Computed values

Compound & Space group & Theory & Remark & Energy of mixing ΔE_mix (reference states: NaAg₂Cl₃ and LiAg₂Cl₃, both in space group I4/mmm) [meV/atom] \\
\hline
NaLiAg₄Cl₆ & Cmmm, no. 65 & HSE06 & doubtful: it includes the strain energy of another functional's geometry & 1.016 \\